Within r2SCAN+rVV10, the reaction O-H* + Ta(NMe2)5 → O-Ta(NMe2)4* + HNMe2 (first ligand exchange) on OH-terminated α-cristobalite SiO2(101), 4.9 single SiOH/nm² (slab model with a 1.63 nm² lateral cell) is found to have a zero-point correction to the adsorption energy before reaction of 0.01 eV and a zero-point correction to the reaction energy (from the separated reactants to the separated products) of -0.01 eV.

Within r2SCAN+rVV10, the reaction SnCl4(g) + H* → SnCl3* + HCl(g) (exchange with a surface group; the two bonds swap partners) at a surface Si atom on H-terminated Si(001)-(2×1) (slab model with a 2.36 nm² lateral cell) is found to have a zero-point correction to the adsorption energy before reaction of 0.01 eV.